Simulation summary

Sn3Te2Se (space group P-3m1); PET-OMat-S (machine-learned potential); atomic volume 31.1 A^3/atom
Sc2Ru3In (space group Cmmm); OFR2; D(E) averaged from about 0.2 eV below to about 0.2 eV above E_F 0.987 states/eV per atom